Calculated properties

LDA (VWN) run on Pt10Cd2AsP (I4/mmm) finished: calculated E_g = 0.0 eV
PBEsol run on NbMo5(010) surface (Cmmm), 6.7 Å thick finished: N(E) within ~0.2 eV of E_F = 0.946 states/eV per atom
revPBE run on NaLiAsPN4 (I-4), (100) surface, 9.9 Å film finished: electron affinity (EA) = 2.9 eV
PBE+D3(BJ) run on Cd3SSeTe(11-20) surface (P3m1), 4.4 Å thick (remark: doubtful: it includes the strain energy of another functional's geometry) finished: specific surface energy = 0.4 J/m^2
LDA run on In2GaAl3As6(100) surface (C2/m), 13.6 Å thick finished: specific surface energy = 0.7 J/m^2
SevenNet-0+D3(BJ) (machine-learned potential) run on As2S3 (P21/c), sheet, 2 layers finished: energy of cleavage = 0.5 J/m^2
LDA run on ordered Sc0.5Al0.5N(11-20) surface (P3m1), 10.0 Å thick finished: ionization potential = 4.6 eV
PBEsol run on In2GaN3 (P3m1) finished: a-axis length = 3.408 Å, cell length c = 16.72 Å